ScCuIn (P63/mmc) by HSE06 → density of states within about 0.4 eV of the Fermi energy 0.523 states/eV per atom
V2Mo7 (P-3m1), neutral N interstitial, 36-atom cell, Mo-rich by HSE06 (remark: doubtful: it includes the strain energy of another functional's geometry) → defect formation energy -0.5 eV
chalcopyrite CdGeP2 (I-42d), Te substituting for P, 1 in 16 by PET-OMat-S (machine-learned potential) → substitution energy 0.4 eV
PbFAt (No. 129), nanosheet, 2 layers thick by r²SCAN+rVV10 → cleaving energy 0.3 J/m^2